Simulation summary

Ca2TiReO6 (space group P21/c) by DFT-HSE06 => net magnetic moment μ 0.0 μ_B/atom
triclinic Al2MgH8 (space group P1) by DFT-HSE06 => calculated electronic band gap 3.8 eV
monoclinic ZrCrNaF7 (space group C2/m) by r2SCAN+U => mean atomic volume 14 A^3/atom
rhombohedral ordered Sr0.5Ca0.5F2 (space group R-3m), gap: HSE06, wavelength: 589, thickness: 500 by an independent-particle absorption spectrum (r2SCAN, shifted to HSE06's gap) => calculated optical absorption edge minus bandgap 0.21 eV, variation of the optical absorption onset with polarisation 0.09 eV, abs. coeff. (589 nm) 0.00 per μm, photovoltaic efficiency limit for an absorber thickness of 500 nm 0.0 %, real refractive index (589 nm) 1.47, Δn at 589 nm 0.002
SnAsPS (space group Pmn21) by r2SCAN+rVV10 => net magnetic moment μ 0.0 μ_B/atom
VW6BC2 (space group Cmc21) by DFT-r2SCAN => bulk elastic modulus 325 GPa
CsPbLuF6 (space group Pc) by DFT-PBE => calculated density 5.40 g/cm3, cohesive energy of the solid 4.83 eV atom⁻¹
tetragonal In2Au3PtDy2 (space group P-4m2) by DFT-PBE => calculated density 13.24 g/cm3, energy relative to the most stable decomposition products 30 meV atom⁻¹, DOS(EF) 0.50 per eV per atom
GaCrSe3 (space group Pnma) by DFT-PBE => net magnetic moment μ 0.0 μ_B/atom
monoclinic ordered Sn0.5Ge0.5Te (space group Cm) by rev-vdW-DF2 => ΔEf -0.2 eV atom⁻¹
orthorhombic ScTlF4 (space group Cmcm) by r2SCAN0 => mean atomic volume 18 A^3/atom
Sc2In (space group P63/mmc) by DFT-r2SCAN => bulk elastic modulus 71 GPa
tetragonal La5LiS8 (space group I-4) by DFT-r2SCAN (remark: the crystal is unstable) => reaction energy for loss of sulfur as a solid 2.72 eV atom⁻¹
CmB6 (space group Pm-3m) by DFT-r2SCAN => calculated density 7.47 g/cm3, energy relative to the most stable decomposition products -38 meV atom⁻¹, cohesive energy of the solid 6.32 eV atom⁻¹, DOS(EF) 0.16 per eV per atom
tetragonal Pt2BaSi2 (space group P4/nmm) by DFT-PBE => ΔEf -0.8 eV atom⁻¹
tetragonal Au2Pd5Mn (space group P4/mmm) by DFT-r2SCAN => mean atomic volume 16 A^3/atom